| crystal | symmetry | theory | K0 [GPa] |
|---|---|---|---|
| Na₂BiSbSe₄ | P2/m | r²SCAN+rVV10 | 42 |
| intermetallic Nd₂ThPt₂ | C2/m | r2SCAN meta-GGA | 66 |
| Na₃Li(C₂O₄)₂ | P1 | r2SCAN meta-GGA | 35 |
| sodium lanthanum iron oxide (NaLa₂FeO₆) | P2₁/c | r²SCAN+U | 109 |